[Ga(C₃H₄N₂)(OH)(H₂O)₄]²⁺ complex in water, octahedral, singlet, ligand bound by 1 ring N, protonated at ring N; ligand, in any protonation state: pyrazole by ωB97M-V/SMD//B3LYP-D4 with no outer waters → Ga–N(ring) Wiberg bond index 0.46, Ga–OH Wiberg bond index 0.65, minimum gallium–water Wiberg bond index 0.35, largest Ga–water Wiberg bond order 0.36
InGaZnO₄ (amorphous, low density, 5.53 g/cm³), Zn atom (neighbours O at 2.02, 2.03 and 2.12 Å; H at 1.66 Å; nearest metal Zn at 2.80 Å; 1.54 Å from the defect) at an O vacancy holding one H (charge +1; as H on metal; the missing O was bonded to 1 In and 2 Zn; nearest metals Zn at 1.5 Å, Zn at 1.6 Å, In at 2.5 Å, Ga at 2.9 Å and Zn at 3.4 Å) by r2SCAN ΔSCF (remark: not checked against measurements; a learned potential made the glass; without the cell's charged background, about 0.2 eV higher per unit of positive charge) → ΔBE(Zn 2p) relative to the Zn mean in the defect-free film 0.43 eV
bare Rh(111), surface Rh atom (bonded to 9 Rh, and to F of the adsorbate; level with the adsorbate-free surface's top heavy atom; one of 8 alike) beside reacted ClF3 (split into Cl (on Rh) and 3 × F (on Rh)), coverage 1.01 per nm² by RPBE ΔSCF on r2SCAN+rVV10 geometries (remark: its lab check passed, but had no case like this; other products may be lower) → Rh 3d5/2 BE (vs. EF, one-point calibration to experiment) 306.90 eV, Rh 3d5/2 BE shift from the substrate signal -0.32 eV
Be-doped anatase TiO₂ (1 Be substituting for Ti and 1 interstitial Be per 8 formula units), energetically preferred among sampled configurations, mechanically free, P1 structure, axes a ≤ b of the anatase parent cell by r2SCAN+rVV10 (remark: not checked against measurements) → length of lattice vector a 3.768 Å, lattice constant b 3.799 Å, c-axis lattice constant 9.493 Å, volume per formula unit 33.97 Å^3, maximum deviation of the cell angles from 90° 0.9 degrees
the aqueous equilibrium [As(OH)3] + Cl⁻ + H⁺ ⇌ [AsCl(OH)2] + H2O by r2SCAN-D4/SMD//B3LYP-D4 with 12 explicit outer waters (remark: not checked against measurements, and ωB97M-V/SMD's mean absolute error on binding constants is 1.8 log units; a structure keeps a stray imaginary mode) → log K value for the reaction at 25 °C -3.9
L12 Ag₃Mg, r2SCAN-relaxed structure by DFT (PBEsol) → ρ₀ × λ, isotropic constant electron mean free path 8.67 ×10⁻¹⁶ Ω m²
alpha-quartz O₂Si (P3₂21), P-on-Si substitution paired with interstitial F (P_Si–Fᵢ), charge +1, spin 1/2, about C1 symmetry, nucleus: Si with 4 O at 1.59 to 1.68 Å, 1.68 Å from the atom with the most spin by HSE06 hybrid DFT (remark: HSE06, which gave the structure, may spread the hole too far) → spin-up minus spin-down electron count in the atom's Voronoi cell -0.002 electrons, s-projected spin magnetization within the atom's PAW sphere -0.003 electrons, integrated p spin density inside the atomic PAW sphere -0.007 electrons, d-orbital spin population in the atom's PAW sphere 0.002 electrons
isolated system of one neutral indium atom and one neutral tin atom, head-on impact, CM-frame energies, lowest electronic state obtained by scalar-relativistic ωB97M-V (remark: not checked against measurements) → minimum interatomic separation R_min in a collision at 1 eV 2.141 Å, minimum interatomic separation R_min in a collision at 3 eV 2.004 Å, minimum interatomic separation R_min in a collision at 10 eV 1.768 Å, minimum interatomic separation R_min in a collision at 30 eV 1.515 Å, minimum interatomic separation R_min in a collision at 100 eV 1.237 Å, minimum interatomic separation R_min in a collision at 300 eV 0.988 Å
Si₂₇C₁₈O₄₅H₅₄ supercell representing low-k OSG (SiCOH) with 2 terminal methyls per 3 Si, reaction Si-O + HCl → Si-Cl + H-O of one molecule with one Si-O bond, at one Si–O–Si linkage of 140°, 1.63 Å breaking bond selected for a low-energy saddle point, target Si bonded to 3 O and 1 C, leaving O to 2 Si by transition-state theory on r2SCAN+rVV10 (remark: not checked against measurements; the glass is a bond-switching model; may be several orders of magnitude too high; rough, as the saddle's unstable mode wasn't resolved; no tunnelling or back reaction) → log10 of the rate constant in s⁻¹ from the pre-reaction complex at 25 °C -9.8, log10 of the number of reactions per bond per second at 25 °C when equilibrated with the gas at 1 bar -10.6
heavily doped InGaZnO₄ (R3m) in which 3.1×10²¹ zirconium atoms per cm³ replace 25% of the indium atoms, non-SOC calculation, crystal with distinct Ga and Zn layers, ordered array of charge-neutral dopants, undoped lattice constants from r2SCAN by TASK on r2SCAN geometries (remark: not checked against measurements; the Fermi level is uncertain) → εF − εc 1.709 eV
conversion of adsorbed Mo(NH₂)Br₃ to adsorbed Mo(HBr)(NH)Br₂ on Mo/N-terminated β-Mo₂N(001) by rev-vdW-DF2 → N-H bond length in the transition state (breaking bond) 1.84 Å, Br–H distance in the transition state, forming bond 1.50 Å, magnitude of the TS imaginary frequency with the slab atoms held fixed 123 cm⁻¹, Bader charge on the adsorbate in the transition state (net) -0.84 e, zero-point energy contribution to the forward activation barrier -0.21 eV
3C-SiC (F-43m) containing 1.5×10²¹ cm⁻³ of substitutional N_Si (3.12% of the Si sublattice), periodic dopant array, charge state q = 0, cell fixed to the undoped r2SCAN lattice, local symmetry 3m, no SOC by r2SCAN meta-GGA (remark: not checked against measurements; the valence band edge is ill-defined) → computed ⟨E⟩ − Ev of the majority-spin impurity band in the bandgap 1.00 eV, computed E_min − E_VBM for the majority-spin impurity band in the gap 0.74 eV, computed height of the majority-spin in-gap dopant band top above the VB edge 1.13 eV, degree of filling of the spin-majority impurity band in the forbidden gap 100 %, in-gap IB weight on N (majority spin, ↑) 36 %, contribution from the neighbours of N to the impurity band in the band gap (majority spin) 31 %
isolated Ga atom on a suspended pristine 1T-HfS₂ monolayer by r2SCAN+rVV10 (remark: this method missed its lab check) → binding energy at the most stable site, relative to the free atom (positive = bound) 2.21 eV, energy relative to bulk Ga at its deepest site 0.82 eV
MoF₆ on m-HfO₂(1̄11) bearing 2.3 singly coordinated OH, 2.3 bridging OH and 2.3 molecular H₂O per nm², molecular adsorbate, areal density 0.76 nm⁻² by r2SCAN+rVV10 (remark: not checked against measurements; a bond of the surface opens) → adsorption energy, defined as E(adsorbate/surface) − E(surface) − E(free adsorbate) -2.67 eV
HfZrO4 (P-1), interstitial C, an ordered alloy by r2SCAN with HSE06 band edges (remark: a lower state may be missing; a charge may not be stable; such peaks were too low in GaN) → emission peak energy for radiative hole capture in charge state +1 1.85 eV
hydroxylated rutile SnO2(110), with 4.7 terminal OH and 4.7 bridging OH per nm², after replacing 2.3 OH per nm² by F, periodic surface cell, 1.29 nm² in area by r2SCAN+rVV10 (remark: sensitive to the slab's thickness) → vacuum-level shift ΔE_vac from the unmodified surface, with the slab-interior potential as reference 0.54 eV
amorphous Al₂O₃ with a surface OH density of 7.2 nm⁻², surface O atom (bonded to H and 2 Al; donating an H bond to O; 2.5 Å below the adsorbate-free surface's top heavy atom) beside reacted SiHCl3 (split into Cl2H2OSi (with OH from the slab, with no bond to the surface) and Cl (on Al)), adsorbed at a surface density of 0.90 × 10¹⁴ per cm² by r2SCAN on r2SCAN+rVV10 geometries (remark: one small patch, and a learned potential made the glass; the surface is metastable, as it has a lower form; other products may be lower) → initial-state Bader charge of O (no core hole) -1.55 e, Bader charge on core-ionised O, counting the hole's positive charge -0.93 e
gaseous SiCl3(NH3), name: amminetrichlorosilicon by binary-encounter-Bethe (BEB) theory on Hartree-Fock orbitals with an ωB97M-V threshold (remark: not checked against measurements) → peak total electron-impact ionisation cross-section 15.4 Å², electron energy at the ionization cross section maximum 70 eV
gas-phase protolysis Cu(Me-amd) + N2H4 → Cu(NH2NH) + HMe-amd, HMe-amd: N,N'-dimethylacetamidine, Me-amd: N,N'-dimethylacetamidinate by transition-state theory with Eckart tunneling on ωB97M-V//ωB97X-D3(BJ) (remark: this method missed its lab check on rates; in ωB97M-V at 300 °C it's limited by the products' separation, so only an upper bound; overstated, as the saddle lies below the reactants; the pair may be trapped as a complex) → log₁₀ of the rate coefficient in cm³ molecule⁻¹ s⁻¹ at 100 °C in the high-pressure limit -18.3, log₁₀ of the rate coefficient in cm³ molecule⁻¹ s⁻¹ at 200 °C in the high-pressure limit -16.1, log₁₀ of the rate coefficient in cm³ molecule⁻¹ s⁻¹ at 300 °C in the high-pressure limit -14.7, log₁₀ of the rate coefficient in cm³ molecule⁻¹ s⁻¹ at 400 °C in the high-pressure limit -13.7
β-Si3N4 (P63/m), P on Si's site, charge -1, P relaxed off the site, like an interstitial beside a vacancy, no free-carrier scattering, 1e20 defects/cm³ by HSE06 (partly with r2SCAN force constants) + T-matrix and Boltzmann transport (remark: the same calculation in r2SCAN missed its lab check on dopants that give free carriers; the defect's scattering is probably a little low; this method makes the pure crystal's conductivity far too high) → κ_lat perpendicular to c at 300 K 84.8 W/m·K, lattice thermal conductivity along the c axis at 300 K 168 W/m·K
Zn at the Σ7 (321)[-111] symmetric tilt grain boundary in fcc Cu, one solute atom per 0.96 nm² by DFT (PBEsol) (remark: only its sign in r2SCAN was checked against measurements) → Rice-Wang change in work of separation per solute atom, solute at its most stable site on either fracture surface (negative if embrittling) -0.20 eV
4H-SiC (P63mc), O on C's site next to a vacancy of C, 4H polytype, charge +1, spin 1/2, on the hexagonal site of C and the quasi-cubic site of C, about Cs symmetry, nucleus: C with 4 Si at 1.87 to 2.03 Å, 3.42 Å from the atom with the most spin, mean of 2 alike by DD-PBE0 on HSE06 geometries → ¹³C isotropic hyperfine parameter a_iso 33.8 MHz, b(¹³C) (where A∥ = a + 2b) 5.09 MHz, spin-up minus spin-down electron count in the atom's Voronoi cell 0.052 electrons
Al(C₂H₅)F* -> Al(C₂H₅)* + F* on γ-TiAl(110) with Al termination by r2SCAN+rVV10//rev-vdW-DF2 (remark: this method puts whole depositions too far uphill; the slab's lower magnetic state isn't used) → ΔE of reaction with adsorbates at infinite separation 0.37 eV
monoclinic Ga₂O₃ (C2/m), β-Ga2O3 type, a > c > b, monoclinic angle 104°, pure shear stress on the (100) plane in the [001̄] direction by r2SCAN meta-GGA → strain perpendicular to the slip plane at a shear strain of 21% 2.3 %, strain perpendicular to the slip plane at a shear strain of 21.9% 3.2 %
reaction Ni(dmap)2(g) + 2 SiH3Cl(g) → NiSi2(s) + 2 CH3N(CH3)CH2C(CH3)O(g) + 3 H2(g) + 2 HCl(g), dmap: 1-dimethylamino-2-propoxide by r2SCAN+rVV10//rev-vdW-DF2 (remark: this method missed its lab check, putting depositions too far uphill) → ΔE_rxn (electronic) 1.54 eV, reaction free energy at 200 °C with each gas at 1 bar -1.76 eV, reaction free energy at 300 °C with each gas at 1 bar -2.36 eV, reaction free energy at 400 °C with each gas at 1 bar -2.96 eV
Ta (Im-3m), Bi on Ta's site at the 1/2⟨111⟩ edge dislocation, Burgers vector 1/2⟨111⟩, line along ⟨112⟩, glide plane (110), one defect per 8.0 Å of line by DFT (PBEsol) (remark: the same calculation in r2SCAN missed its lab check) → binding energy to the dislocation (positive = attractive) 0.51 eV
thermal ALD of Al3Ti on Al-terminated Al3Ti(110) from Ti(N(CH3)2)2Cl2, then Al(CH3)3, doses: 10 Pa for 2 s then 100 Pa for 10 s, with 5 s purges by a mean-field microkinetic model on RPBE//rev-vdW-DF2 (worse than guessing on published processes) (remark: this model missed its lab check; growth from the precursor alone may be false; the model has no sink for the precursor's carbon, so any that stays limits growth; saturation is unsure, as dense layers rebuild the surface; no growth of Al3Ti, with solid C favoured; that may be false, as this functional puts deposition too far uphill) → net Al GPC at 200 °C 0.00 atoms/nm², net Ti GPC at 200 °C 0.00 atoms/nm²
initially bare Al(110), after adsorbing 4.4 F per nm², reaction HF(g) → F(surface) + 1/2 H2(g), 0.90 nm² cell by rev-vdW-DF2//r2SCAN+rVV10 (remark: r2SCAN+rVV10 missed its lab check; a rebuilt layer, which a real surface needn't reach) → average ΔE of reaction over the coverage range from zero to the present coverage -1.80 eV
wurtzite AlN co-doped with Zn (6.25% of cation sites) and W (2.08% of cation sites), 0 GPa, Al₄₄Zn₃WN₄₈ quasirandom supercell, single configuration by DFT-LDA (remark: not checked against measurements) → unit-cell dimension a 3.106 Å, c-axis lattice parameter 4.960 Å
amorphous InGaZnO_x (In/Ga/Zn molar ratio 2/1/1), O atom (neighbours Ga at 1.86 Å (which has 4 O), Ga at 1.93 Å (5 O), In at 2.20 Å (4 O); 3.37 Å from the defect) at an O vacancy (charge +1; the missing O was bonded to 2 In and 1 Ga; nearest metals In at 2.0 Å, In at 2.1 Å, Ga at 2.8 Å, Zn at 3.7 Å and Ga at 3.8 Å) by LAK on r2SCAN geometries (remark: a learned potential made the glass; this form is never the stable one in HSE06) → s-projected atomic spin population (PAW sphere) 0.005 electrons, p component of the local spin magnetization in the PAW sphere 0.050 electrons
H/Si(100)-(2×1) at one H per dimer atom, reaction Si-H* + B2H6 → Si-B2H5* + H2, 1.18 nm² of surface per supercell by ωB97M-V//r2SCAN+rVV10 (remark: not checked against measurements; other bonds change too) → energy of the separated products relative to the separated reactants 0.02 eV
am-In₂O₃, O atom (neighbours In at 2.15 Å (which has 5 O), In at 2.16 Å (4 O), In at 2.23 Å (5 O), In at 2.30 Å (7 O); 2.69 Å from the defect) at an O vacancy holding two H (charge 0; as two H on metals; the missing O was bonded to 4 In; nearest metals In at 2.1 Å, In at 2.4 Å, In at 2.7 Å, In at 2.8 Å and In at 3.5 Å) by r2SCAN ΔSCF (remark: not checked against measurements; a learned potential made the glass; includes a lasting rearrangement of the glass) → ΔBE(O 1s) relative to the O mean in the defect-free film 0.25 eV